Calculated properties

[rev-vdW-DF2] Co₃NiB₄ (Pm, #6) (remark: doubtful: it includes the strain energy of another functional's geometry): energy of mixing from CoB and NiB in the Pnma structure = -2.868 meV/atom
[RPA@r²SCAN] CoNiB₂ (Pmc2₁, #26): energy of mixing from CoB and NiB in the Pnma structure = 3.245 meV/atom